formula & space group & functional & remark & enthalpy of formation [eV/atom] \\
\hline
V5W3 & Cmmm & DFT-HSE06 & doubtful: it includes the strain energy of another functional's geometry & -0.06 \\